Computed values

Cd₂Sn₂AsSb₃ in C2, -1.5% biaxial strain in the (100) plane; r²SCANh; theoretical VBM–CBM gap: 0.22 eV